Simulation summary

1. amorphous InGaZnO4 of low density (5.24 g/cm³), O atom (bonded to 2 In and 1 Zn at 1.97 to 2.14 Å), defect-free, quenched sample 3: LAK on r2SCAN geometries (remark: such values missed their lab check; a learned potential made the glass) ¹⁷O C_Q -3.24 MHz